With r²SCAN, we obtain for a neutral Nb-on-Ta antisite in TaNb3V2C3 (space group P3m1) (36-atom cell) an electronic DOS in a window of about ±0.4 eV centered on the Fermi energy of 0.463 states/eV per atom. Calculations on monoclinic As3 B5 In1 P3 (space group Cm) with DFT-LDA yield an electronic DOS in a window of about ±0.4 eV centered on the Fermi energy of 0.117 states/eV per atom. With HSE06+D3(BJ), we obtain for a lutetium-on-hafnium substitution (site 2 of 4) in trigonal ordered HfS0.75SeTe0.25 (space group P3m1) (1 in every 12 substituted) an electronic DOS in a window of about ±0.4 eV centered on the Fermi energy of 0.102 states/eV per atom. With HSE03, we obtain for tetragonal Co4 Ge6 Hf1 (space group I-42m) an electronic DOS in a window of about ±0.4 eV centered on the Fermi energy of 0.401 states/eV per atom. With r²SCAN, we obtain for an oxygen-on-phosphorus substitution (site 2 of 6) in trigonal B5 Ga1 P6 (space group P3m1) (16.7% O substitution) an electronic DOS in a window of about ±0.4 eV centered on the Fermi energy of 0.122 states/eV per atom. With HSE, we obtain for a neutral copper-site vacancy in trigonal Cu1 Rh3 Ti2 (space group P-3m1) (36-atom supercell) an electronic DOS in a window of about ±0.4 eV centered on the Fermi energy of 0.247 states/eV per atom. With HSE, we obtain for a neutral rhodium-site vacancy in cubic Cu4 Rh1 Ti1 (space group F-43m) (24-atom supercell) an electronic DOS in a window of about ±0.4 eV centered on the Fermi energy of 0.429 states/eV per atom. With r²SCAN, we obtain for a neutral phosphorus-site vacancy in cubic P1 V3 (space group Pm-3n) (32-atom supercell) (remark: doubtful: the average over energy may be far from the value at the Fermi level itself, and can even change the other way) an electronic DOS in a window of about ±0.4 eV centered on the Fermi energy of 0.908 states/eV per atom. With r²SCAN+rVV10, we obtain for a neutral gold-site vacancy in monoclinic Au1 Sb1 Se3 Sr1 (space group P2_1/m) (24-atom supercell) an electronic DOS in a window of about ±0.4 eV centered on the Fermi energy of 0.098 states/eV per atom. With r²SCAN+D3(BJ)+SOC, we obtain for tetragonal Ge3 La1 Ru1 (space group I4mm) an electronic DOS in a window of about ±0.4 eV centered on the Fermi energy of 0.378 states/eV per atom. Calculations on a sulfur-on-carbon substitution in tetragonal C1 Hf2 N3 Ti2 (space group P4/mmm) (1 in every 4 substituted) with r²SCAN yield an electronic DOS in a window of about ±0.4 eV centered on the Fermi energy of 0.379 states/eV per atom. With GGA-PBEsol, we obtain for a lithium-on-silver substitution in tetragonal Ag1 Pd6 Sb1 (space group P4/mmm) (1 in every 4 substituted) an electronic DOS in a window of about ±0.4 eV centered on the Fermi energy of 0.781 states/eV per atom. With r²SCAN, we obtain for a neutral silicon-site vacancy (next to 2 Si, 4 Ta and 2 Ti) in monoclinic Si8 Ta2 Ti1 V1 (space group C2) (36-atom supercell) an electronic DOS in a window of about ±0.4 eV centered on the Fermi energy of 0.380 states/eV per atom. Calculations on tetragonal Ca3 Cu1 N2 O1 (space group P4/mmm) with PBEsol+U yield an electronic DOS in a window of about ±0.4 eV centered on the Fermi energy of 0.447 states/eV per atom. With HSE, we obtain for a silver-on-copper substitution (site 4 of 4) in monoclinic Al4 Cu4 Mo3 (space group Cm) (1 in every 12 substituted) an electronic DOS in a window of about ±0.4 eV centered on the Fermi energy of 0.313 states/eV per atom. With revTPSS, we obtain for Pd2Si (space group Fm-3m) an electronic DOS in a window of about ±0.4 eV centered on the Fermi energy of 0.481 states/eV per atom.